transition-state theory on optB88-vdW//r2SCAN+rVV10 predicts that tricarbonyl(trimethylenemethane)ruthenium adsorbed on a full inhibitor layer of bis(dimethylamino)dimethylsilane (bound by SiMe2(NMe2)2 + H* → SiC4H12N* + C2H7N; 2.0 per nm²) on a-TiO2 with a surface OH coverage of 4.1 per nm² (supercell area 1.46 nm², p_gas = 10 Pa) (remark: not checked against measurements; one patch of a glass that a learned potential made; with estimated vibrations) has a log10 of the equilibrium fractional coverage by the intact molecule, ignoring reactions (250 °C) of -6.9.
transition-state theory on HSE06-D3(BJ)//r2SCAN+rVV10 predicts that H2 adsorbed on amorphous Si3N4 surface with 4.3 NH2 and 4.3 NH groups per nm² after MoCl5 reacts with N-H* to form N-MoCl4* and release HCl (supercell area 1.16 nm², p_gas = 10 Pa) (remark: not checked against measurements; one patch of a glass that a learned potential made; the precursor's own reaction is doubtful; the slab has a lower form) has a log10 of the equilibrium fractional coverage by the intact molecule, ignoring reactions (250 °C) of -7.3.